Simulation summary

| formula | theory | E_f [eV per atom] |
|---|---|---|
| Suzuki-type Li6CoCl8 | r2SCAN+U | -1.86 |